We ran r2SCAN+rVV10 on Cu$_{3}$Na$_{3}$SeS$_{2}$ (No. 63) and found that its modulus of rigidity (G) is 11 GPa and its Young's modulus is 29 GPa. We ran r2SCAN+rVV10 on PbCdK$_{2}$ (No. 63) and found that its ΔE$_{f}$ is -0.3 eV atom⁻¹.